First-principles data

[DFT (r2SCAN)] Sc2PdIn8 in P4/mmm, (113) surface: γ_surf = 0.64 J/m²
[DFT (r2SCAN)] WMoB in Fmmm, (101) surface: γ_surf = 3.41 J/m²
[DFT (r2SCAN)] Au2S in Pn-3m, (211) surface: γ_surf = 0.55 J/m²
[DFT (r2SCAN)] tetragonal Hf4 N5 Nb1 (001) surface in #87: γ_surf = 1.58 J/m²
[DFT (PBEsol)] hexagonal La1 Pd5 (11-22) surface in #191: γ_surf = 1.67 J/m²
[DFT (r2SCAN)] triclinic C10 F14 N1 Na1 (010) surface in #2: γ_surf = 0.02 J/m²
[DFT (r2SCAN)] cubic La1 Na3 O3 (100) surface in #221: γ_surf = 0.51 J/m²
[DFT (r2SCAN)] Tm4B3C4 in P-1, (110) surface: γ_surf = 1.29 J/m²
[r²SCAN+rVV10] Sr2Pd3Bi5 in Cmc21, (151) surface: γ_surf = 0.69 J/m²
[DFT (r2SCAN)] monoclinic Ge2 Ni1 Zr2 (001) surface in #12, NSP calculation: γ_surf = 1.74 J/m²
[DFT (r2SCAN)] monoclinic Ba1 La1 Mg1 O6 Ru1 (010) surface in #8: γ_surf = 1.33 J/m²
[r²SCAN+U+rVV10] langasite-type Sr3Fe3SbSi2O14 (21-31) surface (remark: may be polar): γ_surf = 1.37 J/m²
[r²SCAN+rVV10] trigonal Al2 Mg2 S1 Se4 (11-20) surface in #156: γ_surf = 0.67 J/m²
[DFT (r2SCAN)] orthorhombic B4 Cr1 Hf1 (021) surface in #65: γ_surf = 2.87 J/m²
[DFT (r2SCAN)] SrTi2Nb2O6 in P4/mmm, (001) surface: γ_surf = 1.28 J/m²
[r²SCAN+rVV10] tetragonal Na1 Rb1 Te1 (001) surface in #129: γ_surf = 0.21 J/m²